## reduced-density amorphous InGaZnO4 (ρ = 5.24 g cm⁻³), Ga atom (bonded to 4 O; 3.39 Å from the defect) at an O vacancy (charge +2; the missing O was bonded to 2 In and 2 Zn; nearest metals In at 2.0 Å, Zn at 2.2 Å, Zn at 2.3 Å, Ga at 3.4 Å and Ga at 3.8 Å)
HSE06 on r2SCAN geometries results
remark: such values missed their lab check; a learned potential made the glass; includes a lasting rearrangement of the glass
C_Q (e²qQ/h) of ⁷¹Ga: 25.9 MHz

## amorphous indium gallium zinc oxide with an atomic ratio of In:Ga:Zn = 2:2:1, Ga atom (bonded to 6 O; 3.76 Å from the defect) at interstitial H (charge -1; as H on metal; nearest metals Zn at 1.9 Å, In at 1.9 Å, In at 2.1 Å, In at 3.2 Å and In at 3.3 Å)
r2SCAN results
remark: such values missed their lab check; a learned potential made the glass; usually not the lowest form at this charge
C_Q (e²qQ/h) of ⁷¹Ga: 9.0 MHz
quadrupole asymmetry parameter η: 0.60

## amorphous InGaO_x (In/Ga = 1/1), Ga atom (bonded to 4 O; 2.94 Å from the defect) at interstitial H (charge -1; as H on metal; nearest metals In at 1.8 Å, Ga at 2.7 Å, In at 2.8 Å, Ga at 2.9 Å and Ga at 3.1 Å)
LAK on r2SCAN geometries results
remark: such values missed their lab check; a learned potential made the glass; usually not the lowest form at this charge
C_Q (e²qQ/h) of ⁷¹Ga: 25.1 MHz

## amorphous Ga-Zn oxide (Ga:Zn = 2:1), Ga atom (bonded to 4 O; 3.11 Å from the defect) at an O vacancy holding one H (charge +1; as H on metal; the missing O was bonded to 2 Ga and 1 Zn; nearest metals Ga at 1.8 Å, Zn at 2.2 Å, Ga at 2.8 Å, Ga at 3.1 Å and Ga at 3.3 Å)
LAK on r2SCAN geometries results
remark: such values missed their lab check; a learned potential made the glass
C_Q (e²qQ/h) of ⁷¹Ga: -7.9 MHz

## amorphous indium gallium zinc oxide with an atomic ratio of In:Ga:Zn = 1:2:1, Ga atom (bonded to 4 O; 3.89 Å from the defect) at an O vacancy holding two H (charge +2; as one H on metal and a hydroxyl; the missing O was bonded to 1 Ga and 3 Zn; nearest metals Zn at 1.8 Å, Zn at 1.9 Å, Zn at 2.1 Å, Ga at 2.4 Å and In at 3.4 Å)
r2SCAN results
remark: such values missed their lab check; a learned potential made the glass
C_Q (e²qQ/h) of ⁷¹Ga: 13.2 MHz
quadrupole asymmetry parameter η: 0.57

## Ga2O3 in the amorphous state, Ga atom (bonded to 4 O; to 5 O without the defect; 2.65 Å from the defect) at interstitial H (charge +1; as a hydroxyl; nearest metals Ga at 2.4 Å, Ga at 2.6 Å, Ga at 2.6 Å, Ga at 3.1 Å and Ga at 3.4 Å)
r2SCAN results
remark: such values missed their lab check; a learned potential made the glass; includes a lasting rearrangement of the glass
C_Q (e²qQ/h) of ⁷¹Ga: -18.1 MHz
quadrupole asymmetry parameter η: 0.82

## amorphous In-Ga oxide (In:Ga = 1:5), Ga atom (bonded to 5 O; 3.15 Å from the defect) at an O vacancy holding two H (charge 0; as two H on metals; the missing O was bonded to 1 In and 3 Ga; nearest metals Ga at 2.1 Å, Ga at 2.1 Å, In at 2.3 Å, Ga at 2.8 Å and In at 3.5 Å)
LAK on r2SCAN geometries results
remark: such values missed their lab check; a learned potential made the glass
C_Q (e²qQ/h) of ⁷¹Ga: 11.3 MHz

## amorphous InGaO_x (In/Ga = 1/2), Ga atom (bonded to 4 O at 1.85 to 1.93 Å), undefected host, quenched structure no. 2
r2SCAN results
remark: such values missed their lab check; a learned potential made the glass
C_Q (e²qQ/h) of ⁷¹Ga: 15.1 MHz
quadrupole asymmetry parameter η: 0.84

## amorphous indium gallium zinc oxide with an atomic ratio of In:Ga:Zn = 4:1:1, Ga atom (bonded to 5 O; 3.93 Å from the defect) at interstitial H (charge -1; as a hydroxyl; nearest metals In at 2.4 Å, In at 2.5 Å, In at 2.8 Å, In at 2.9 Å and In at 2.9 Å)
r2SCAN results
remark: such values missed their lab check; a learned potential made the glass; it may ionize in a larger cell; metals trap two of the electrons, and in HSE06 such forms are almost never as stable as charge +1; includes a lasting rearrangement of the glass; the sign means little, as η is near 1
C_Q (e²qQ/h) of ⁷¹Ga: -16.2 MHz
quadrupole asymmetry parameter η: 0.91

## amorphous Ga-Zn oxide (Ga:Zn = 1:2), Ga atom (with a share of the trapped electrons; neighbours O at 1.82, 1.96 and 1.97 Å; nearest metal Ga at 2.42 Å; 1.64 Å from the defect) at an O vacancy (charge 0; the missing O was bonded to 2 Ga and 2 Zn; nearest metals Ga at 1.6 Å, Ga at 1.7 Å, Zn at 2.6 Å, Zn at 2.8 Å and Zn at 3.3 Å)
HSE06 on r2SCAN geometries results
remark: such values missed their lab check; a learned potential made the glass; includes a lasting rearrangement of the glass; the sign means little, as η is near 1
C_Q (e²qQ/h) of ⁷¹Ga: -21.0 MHz
quadrupole asymmetry parameter η: 0.93

## amorphous In-Ga-Zn oxide (In:Ga:Zn = 1:3:2), Ga atom (bonded to 4 O at 1.82 to 1.86 Å) (the lower in coupling of 2 such), defect-free, quenched sample 2
HSE06 on r2SCAN geometries results
remark: such values missed their lab check; a learned potential made the glass
C_Q (e²qQ/h) of ⁷¹Ga: -13.9 MHz

## amorphous indium gallium zinc oxide with an atomic ratio of In:Ga:Zn = 1:1:4, Ga atom (bonded to 4 O; 3.91 Å from the defect) at an O vacancy (charge +2; the missing O was bonded to 1 In, 1 Ga and 2 Zn; nearest metals Ga at 2.0 Å, Zn at 2.1 Å, Zn at 2.6 Å, In at 2.7 Å and Zn at 3.2 Å)
HSE06 on r2SCAN geometries results
remark: such values missed their lab check; a learned potential made the glass; includes a lasting rearrangement of the glass
C_Q (e²qQ/h) of ⁷¹Ga: 15.2 MHz